First-principles data

| crystal | space group | case | theory | remark | result | measured |
|---|---|---|---|---|---|---|
| hexagonal Kr | P6_3/mmc | - | rev-vdW-DF2 | doubtful: two programs disagree under rev-vdW-DF2 | volume per atom 45.5 A^3/atom | - |
| orthorhombic TaSrNO2 | Ima2 | - | vdW-DF2 | - | computed band gap 0.91 eV | TaSrNO2 (perovskite, I4/mcm): optical gap = 2.1 eV (powder, 298 K, diffuse reflectance onset) |
| tetragonal Ce-Y-Ag-In compound CeYAg4In2 | P4/mmm | - | PBEsol | - | heat of formation -0.33 eV/atom | - |
| hexagonal Y-Ir-In compound YIr2In | P6_3/mmc | under uniaxial strain of +4.5% in the [1-100] direction, other dimensions fixed | MS-B86bl | doubtful: the average over energy may be far from the value at the Fermi level itself, and can even change the other way | DOS near EF (about ±0.2 eV) 0.993 states/eV per atom | - |
| tetragonal Co-Pd-Fe compound Co2Pd2Fe3 | I4mm | - | PET-OMat-S (machine-learned potential) | doubtful: it relaxed to a cell whose proportions differ from the given one's by over 8% | heat of formation 0.02 eV/atom | - |
| tetragonal yttrium scandium oxide (Y2Sc2O) | P4/mmm | P = 8 GPa | r2SCAN | - | DOS near EF (about ±0.2 eV) 0.949 states/eV per atom | - |
| RbLiCoSe2 | I-4m2 | on the lattice of RbLiCdSe2 | PBEsol | - | shear sound speed (polycrystalline) 1.558 km s⁻¹; Debye temperature ΘD from the average sound velocity 172.8 K | - |
| tetragonal Co-Au-Ni-Cu compound CoAu4Ni2Cu | P4mm | - | r2SCAN | doubtful | second-order elastic constant C44 77.06 GPa; Poisson's ratio (Voigt–Reuss–Hill average) 0.400; polycrystalline P-wave velocity 3.733 km s⁻¹; shear sound speed (polycrystalline) 1.522 km s⁻¹; Debye temperature ΘD from the average sound velocity 211.4 K | - |
| Zr3WN6 | Cmc21 | - | PBEsol | - | volume per atom 12.2 A^3/atom | - |
| TaRe2S4Se2 | P3m1 | - | r2SCAN+D3(BJ) | - | volume per atom 20.1 A^3/atom | - |
| tetragonal Sc-Co-Ga compound Sc5Co4Ga | P4/mmm | uniaxial strain ∥ [100]: +0.8% | PBEsol | - | DOS near EF (about ±0.2 eV) 0.512 states/eV per atom; spin polarisation near the Fermi level 14.05 %; maximum spin magnetic moment on a single atom 0.387 μ_B; strain-induced change in total energy 0.310 meV per atom; uniaxial stress (tension positive) 1.037 GPa | - |
| orthorhombic Ta-Sn compound Ta5Sn | Cmmm | - | SCAN | doubtful: it includes the strain energy of another functional's geometry | heat of formation -0.04 eV/atom | - |
| orthorhombic Sc8AsP5Se2 | Immm | in the Sc8AsP5S2 lattice | HSE06 | - | DOS near EF (about ±0.4 eV) 0.197 states/eV per atom | - |
| orthorhombic Ti-Cu-Al compound TiCu3Al8 | C222 | P = 12 GPa | PET-MAD-S 1.6 (machine-learned potential) | - | volume per atom 14.1 A^3/atom | - |
| rhombohedral silver indium chloride (AgIn2Cl7) | R-3m | - | HSE06 | - | computed band gap 1.33 eV | - |
| Pt2CoPdNi4Si4 | Amm2 | - | LDA | - | DOS near EF (about ±0.4 eV) 0.365 states/eV per atom | - |
| cubic yttrium aluminum nitride (Y3AlN) | Pm-3m | - | PET-OMat-S (machine-learned potential) | - | polycrystalline P-wave velocity 6.115 km s⁻¹; shear sound speed (polycrystalline) 3.814 km s⁻¹; Debye temperature ΘD from the average sound velocity 448.2 K | - |
| tetragonal hafnium zirconium niobium oxide (Hf2ZrNbO8) | P-42m | - | PBEsol | - | DOS near EF (about ±0.4 eV) 0.412 states/eV per atom | - |
| rhombohedral Li2TeI6 | R-3 | - | HSE06+D3 | - | B0 10 GPa | - |
| La2FeTe | R-3m | - | HSE06 | - | second-order elastic constant C13 35.56 GPa; second-order elastic constant C33 72.42 GPa; second-order elastic constant C44 31.44 GPa; maximum spin magnetic moment on a single atom 2.611 μ_B; Poisson's ratio (Voigt–Reuss–Hill average) 0.307; polycrystalline P-wave velocity 3.443 km s⁻¹ | - |
| triclinic V2Mg2O7 | - | - | HSE06 | - | computed smallest valence-to-conduction band gap at the same k-point 4.601 eV; orientationally averaged effective hole mass (harmonic average) 3.009 m0 | - |
| orthorhombic yttrium cobalt germanide (Y3Co3Ge) | Cmcm | - | PBEsol | - | heat of formation -0.40 eV/atom | - |
| tetragonal zirconium tungsten titanium carbide (Zr2W3TiC6) | P4mm | (100) plane strained biaxially by +1% | r2SCAN | - | DOS near EF (about ±0.4 eV) 0.362 states/eV per atom; strain-induced change in total energy 3.544 meV per atom; average in-plane normal stress (+ tensile, − compressive) 5.466 GPa | - |
| orthorhombic Y-Zn-Tl compound YZn2Tl | Cmcm | - | PBEsol | - | heat of formation -0.31 eV/atom | - |
| orthorhombic C2H2N2O | Pnma | - | B1WC | - | computed band gap 5.35 eV | - |
| vacancy-ordered double perovskite Rb2SeBr6 | Fm-3m | uniaxial strain ∥ [111]: -1.2% | LDA | doubtful | electron effective mass m* 0.41 m0 | - |
| B19 TiPt | Pmma | +4.5% uniaxial strain along [010], other dimensions held | WC | - | computed band gap 0.00 eV | - |
| trigonal calcium indium vanadium fluoride (CaInVF6) | P312 | - | r2SCAN | - | volume per atom 17.6 A^3/atom | - |
| β-O | R-3m | (0001) plane strained biaxially by +1% | r2SCAN | - | net magnetization 1.00 Bohr magnetons per atom | - |
| cubic barium iridium scandium oxide (Ba2IrScO6) | Fm-3m | - | PET-OMat-S (machine-learned potential) | - | B0 147 GPa | - |
| C6Br4O6Ru2 | C2/m | +3.6% shear strain between [100] and [010] | r2SCAN+rVV10 | - | computed smallest valence-to-conduction band gap at the same k-point 2.600 eV | - |
| orthorhombic barium gold hafnium selenide (BaAu2HfSe4) | I222 | - | MS0 | doubtful: it includes the strain energy of another functional's geometry | heat of formation -1.06 eV/atom | - |